Simulation summary

Sr2FeGaO5 [Cmc21] | r2SCAN+U | 2p-projected electron count per O site in the occupied bands 5.2 | centre of gravity of the occupied O 2p states with respect to the top of the valence band -2.05 eV
Hg2Zn2O2(SeO4)2·H2O [Pbcm] | r²SCAN | 4p-projected electron count per Se site in the occupied bands 1.4 | centre of gravity of the occupied Se 4p states with respect to the top of the valence band -5.63 eV | 2p-projected electron count per O site in the occupied bands 5.0 | centre of gravity of the occupied O 2p states with respect to the top of the valence band -2.76 eV
Ba2AuAl4Ge3 [P-4m2] | r²SCAN | 5p-projected electron count per Ba site in the occupied bands 5.9 | EF-referenced center of mass of the occupied Ba 5p partial DOS -13.97 eV | 5d-projected electron count per Au site in the occupied bands 9.6 | EF-referenced center of mass of the occupied Au 5d partial DOS -5.26 eV | 3p-projected electron count per Al site in the occupied bands 2.1 | EF-referenced center of mass of the occupied Al 3p partial DOS -4.12 eV
Mg5Ir [C2/m] | r²SCAN | 5d-projected electron count per Ir site in the occupied bands 8.7 | EF-referenced center of mass of the occupied Ir 5d partial DOS -2.40 eV